First-principles data

When W(Ga) in GaN (charge +2, spin 1/2, about Cs symmetry, nucleus: Ga with 4 N at 1.91 to 2.06 Å, 3.2 Å from the atom with the most spin, mean of 2 alike) is calculated with r2SCAN on HSE06 geometries (remark: the isotropic part lacks core polarization; in a test radical the isotropic part was over 25% off the all-electron value), the ⁶⁹Ga isotropic hyperfine coupling is 35.6 MHz and the dipolar hyperfine coupling T(⁶⁹Ga) (A∥ = A_iso + 2T) is 1.24 MHz.